Calculated properties

Calculations on an O atom (neighbours Ga at 1.83 Å (which has 4 O), Ga at 1.85 Å (4 O), Zn at 1.97 Å (4 O)) in amorphous InGaZnO4 (cooled at 3 K/ps) (defect-free, quenched sample 3, 1 eV broadening, energy scale calibrated to ZnO's measured peak) with LAK with a full core hole on r2SCAN geometries (remark: such values missed their lab check; a learned potential made the glass) yield an O K-edge XANES onset energy at σ = 0.25 Mb of 532.79 eV, a normalized first moment of the O K-edge XAS spectrum over 528–548 eV of 538.70 eV, an O K-edge XAS peak position (1st of 3 peaks) of 535.1 eV, an energy position of oxygen K-edge XANES peak 2 of 3 of 542.2 eV and a hν at O K-edge XAS peak 3 of 3 of 545.0 eV. Calculations on an O atom (of a hydroxyl; neighbours Zn at 1.99 Å (which has 4 O), In at 2.13 Å (5 O), Zn at 2.41 Å (5 O); H at 1.000 Å; 1.0 Å from the defect) at interstitial H (charge +1; as a hydroxyl; nearest metals Zn at 2.4 Å, Zn at 2.4 Å, In at 2.6 Å, Zn at 2.8 Å and Zn at 2.9 Å) in amorphous phase of In-Ga-Zn-O with 3:1:1 cation stoichiometry (broadening width 1 eV, energies corrected to reproduce the experimental peak in ZnO) with LAK with a full core hole on r2SCAN geometries (remark: such values missed their lab check; a learned potential made the glass) yield an O K-edge XANES onset energy at σ = 0.25 Mb of 532.97 eV, a normalized first moment of the O K-edge XAS spectrum over 528–548 eV of 539.56 eV, an O K-edge XAS peak position (1st of 3 peaks) of 535.8 eV, an energy position of oxygen K-edge XANES peak 2 of 3 of 538.6 eV and a hν at O K-edge XAS peak 3 of 3 of 540.3 eV.